First-principles data

Task: estimate the RPBE on r2SCAN geometries result for interstitial magnesium diffusion in tantalum nitride TaN [P-62m] (remark: not checked against measurements; may not be converged with the cell's size).
Answer: transition-state solution energy of Mg, highest saddle, vs. elemental bulk Mg 10.23 eV